Compound; System; Functional; ¹⁷O Fermi contact term [MHz]; ¹⁷O dipolar hyperfine coupling T (A∥ = a_iso + 2T) [MHz]; e²qQ/h for ¹⁷O [MHz]; Quadrupolar asymmetry parameter ηQ; net spin within the atom's Voronoi cell [electrons]; Integrated s spin density inside the atomic PAW sphere [electrons]
monoclinic Ga₂O₃; pair made of a Li atom occupying a Ga lattice site and a Si atom occupying a Ga lattice site, charge +1, spin 1, on the Ga site with 4 O at a mean 1.84 Å and the Ga site with 4 O at a mean 1.84 Å, about C1 symmetry, nucleus: O with 1 Li at 1.97 Å and 2 Ga at 2.00 to 2.03 Å, with the most spin; HSE06; -24.6; -67.4; -14.8; 0.21; 0.929; 0.013